First-principles data

When gaseous TaCl4(SMe) is calculated with PBE0-D3(BJ), the shortest Ta-Cl bond length (center to ligand) is 2.274 Å, the longest Ta–Cl distance from central atom to ligand is 2.308 Å, the Ta-S bond distance, center to ligand is 2.342 Å, the IAO atomic charge at the Ta centre is 1.23 e and the Bader partial charge on the Ta centre is 2.50 e.